rutile MnO2
functional: HSE
magnetization M: 0.00 μ_B/atom

monoclinic SnNbO4 (space group Cm)
functional: r2SCAN+rVV10
magnetization M: 0.00 μ_B/atom

AgAlO2 (space group Pna21)
functional: r2SCAN+rVV10
magnetization M: 0.00 μ_B/atom

hexagonal YNb3O6 (space group P6322)
functional: HSE
magnetization M: 0.00 μ_B/atom

rhombohedral Tl4GaSi3Te9 (space group R-3m)
functional: r2SCAN+rVV10
magnetization M: 0.00 μ_B/atom

Be5Se4S (space group I-4)
functional: r2SCAN+rVV10
magnetization M: 0.00 μ_B/atom

tetragonal Ca2CuZnAl2Sb2O12 (space group P42/n)
functional: r²SCAN
remark: the magnetic order is undecided
magnetization M: 0.05 μ_B/atom

rhombohedral NaScTi2O6 (space group R-3)
functional: r²SCAN
magnetization M: 0.00 μ_B/atom